First-principles data

| formula | space group | system | method | DOS within ~0.2 eV of EF [states/eV per atom] |
|---|---|---|---|---|
| Al3La3Si(010) slab | Imm2 | 6.6 Å slab | r²SCAN+SOC | 0.850 |